Calculations on SSeV (space group No. 187) (at the lattice parameters of NbSSe) with LDA yield a net magnetic moment μ of 0.18 μ_B/atom.